First-principles data

Co2GaGe in Fm-3m, +1.5% biaxial strain in the (001) plane / TM / total magnetic moment per atom 0.33 Bohr magnetons per atom
Ca2LuS3 in P-3m1 / SCAN+rVV10 / volume 21.3 Å³ per atom
BaV2PdO8 in P-3, -1% biaxial strain in the (11-20) plane / DFT-r2SCAN / minimum optical phonon frequency ω_min at the Γ point (imaginary modes negative) 81.78 1/cm / average ε∞ 5.275 / directionally averaged long-wavelength refractive index 2.297
BaCoPtP2 in I-4m2, on the lattice of BaCoNiP2 / DFT-HSE06 (remark: doubtful; without LO-TO splitting) / highest phonon wavenumber at q = 0 (without LO–TO splitting) 357 1/cm
Fr6H2BrCl3 in Cm, +1.5% biaxial strain in the (100) plane / DFT-PBEsol / total energy per atom referenced to zero strain 0.799 meV/atom / average in-plane stress (tensile positive) 0.208 GPa
Ca3As2P in P-62m / DFT-HSE06 / bulk modulus B 52 GPa
Ta3Ru4Cu in Pmmm / DFT-HSE06 / ΘD (elastic) 385.1 K
Cu2CdGeS2Te2 in Fmm2 / DFT-r2SCAN (remark: doubtful: the gap is so narrow that the bands may be inverted) / conduction-band effective mass 0.08 m0
Sr2OIBr in Ima2 / vdW-DF-cx / volume 29.3 Å³ per atom
KRbMgZn2Se4 in Cm / r2SCAN-L / volume 25.7 Å³ per atom
Ba2H3Br in P-3m1, +1.5% shear strain between [11-20] and [1-100] / DFT-HSE06 / calculated lowest direct bandgap 3.437 eV
WRu2Zn in Fm-3m, at 10 GPa / vdW-DF-cx / average DOS within approximately ±0.2 eV of the Fermi level 0.153 states/eV per atom / mean carrier speed at the Fermi energy 5.332 10⁵ m/s
V4CrFe in P4/mmm, -1% biaxial strain in the (001) plane / DFT-r2SCAN / average DOS within approximately ±0.2 eV of the Fermi level 0.608 states/eV per atom / total energy per atom referenced to zero strain 3.449 meV/atom / average in-plane stress (tensile positive) -4.499 GPa
YPd2Al3 in P6/mmm, +3% biaxial strain in the (10-10) plane, other dimensions held / HISS / minimum optical phonon frequency ω_min at the Γ point (imaginary modes negative) 114.4 1/cm
TlClBr2 in P1 / HSE06+D3(BJ) / bulk modulus B 15 GPa
KRbPdO2 in C2/m / DFT-r2SCAN (remark: without LO-TO splitting) / highest phonon wavenumber at q = 0 (without LO–TO splitting) 524 1/cm
cadmium pyroantimonate in C2/m / SevenNet-0 (machine-learned potential) / minimum optical phonon frequency ω_min at the Γ point (imaginary modes negative) 66.39 1/cm
TaW7 in P4/mmm / EAM (force field) / shear modulus (VRH average) 144.9 GPa / Hill Young's modulus EH 373.4 GPa / stiffness matrix element C11 491.6 GPa / stiffness matrix element C12 190.4 GPa / stiffness matrix element C13 202.8 GPa / stiffness matrix element C33 473.3 GPa
Sn4O2F2IBr in Cmm2 / PBEsol+D3 (remark: doubtful: it includes the strain energy of another functional's geometry) / E_mix (ref. Sn2OFBr and Sn2OFI, both Cmme) 19.44 meV/atom
KTlPdClBr3 in Pm / DFT-PBEsol (remark: doubtful) / εs 8.9
LiRbK2OI2 in I4mm / SCAN+rVV10 / enthalpy of formation -1.61 eV/atom
HfNb2N in P4/nmm, +3% biaxial strain in the (001) plane, other dimensions held / DFT-PBEsol (remark: without LO-TO splitting) / highest phonon wavenumber at q = 0 (without LO–TO splitting) 539 1/cm
TiAgCo4 in F-43m / DFT-PBEsol (remark: doubtful) / minimum optical phonon frequency ω_min at the Γ point (imaginary modes negative) 139.0 1/cm
lithia in Fm-3m / DFT (LDA) / conduction-band effective mass 0.50 m0